Calculated properties

Within r2SCAN+rVV10, amorphous In16Ge46Se38 (at.%) (remark: a learned potential made the glass) is found to have a mass density (ρ) of 5.30 g cm⁻³.